40 µm thick 3C-GaN layer doped at 2 × 10¹⁵ cm⁻³ by VASP (mBJ) -> peak field Epk at the breakdown voltage 1.81 MV/cm